Calculated properties

| Formula | Case | Functional | Remark | Distance from the attacked Zn to the leaving O [Å] | Distance from the attacked Zn to the molecule's N [Å] | Distance from the molecule's N to the transferred H [Å] | Distance from the leaving O to the transferred H [Å] |
|---|---|---|---|---|---|---|---|
| Zn2SiO4 (amorphous) | reaction Zn-O + NH3 → Zn-NH2 + H-O of one molecule with one Zn-O bond, at one 3.35 Å bond picked for a low transition state, with the attacked Zn bonded to 3 O, and the leaving O to 1 Si and 2 Zn at angles of 65°, 113° and 139° to the bond, in the product | r2SCAN+rVV10 | a learned potential made the glass; other bonds change too; the attacked bond doesn't fully break | 3.05 | 1.96 | 2.64 | 1.03 |